We ran r²SCAN on NaLiSrBr4 (Cm) and found that its relative permittivity εr (electronic contribution, averaged over directions) is 2.730 and its direction-averaged n(0) is 1.652.
When Sr2AgAuAsPO8 (Amm2) is calculated with r²SCAN, the crystallographic density Dx is 5.776 g/cm3, the average nearest-neighbor distance ⟨dNN⟩ is 1.829 Å, the lattice parameter along the a axis is 6.896 Å, the unit-cell parameter b is 6.112 Å, the lattice constant c is 9.740 Å and the average distance from Ag to its 2 nearest neighbors is 2.260 Å.
When AlB4N5 (R3m) is calculated with r²SCAN, the lattice parameter along the a axis is 2.672 Å, the lattice constant c is 32.86 Å, the crystallographic density Dx is 3.440 g/cm3, the average nearest-neighbor distance ⟨dNN⟩ is 1.569 Å, the min. B–1NN distance is 1.527 Å and the maximum distance from B to its first-shell neighbors is 1.632 Å.
When Ru3CuAl4 (P4/mmm) is calculated with GGA-PBEsol, the formation energy per atom is -0.60 eV/atom.